Simulation summary

AuAl2 (Fm-3m), Ar trapped at a vacancy of Au by r2SCAN+rVV10 on rescaled r2SCAN geometries (remark: not checked against measurements) -> log₁₀ cv for 50% Ar trapping at 100 °C (cv in vacancies per host atom) -34.3, log₁₀ cv for 50% Ar trapping at 400 °C (cv in vacancies per host atom) -19.5, log₁₀ cv for 50% Ar trapping at 800 °C (cv in vacancies per host atom) -12.5
Pd (Fm-3m), vacancy-trapped argon by RPBE on rescaled r2SCAN geometries (remark: not checked against measurements; run without spin, though r2SCAN would give the crystal moments; the small cell strains the interstitial, raising its energy) -> log₁₀ cv for 50% Ar trapping at 100 °C (cv in vacancies per host atom) -58.9, log₁₀ cv for 50% Ar trapping at 400 °C (cv in vacancies per host atom) -32.1, log₁₀ cv for 50% Ar trapping at 800 °C (cv in vacancies per host atom) -19.6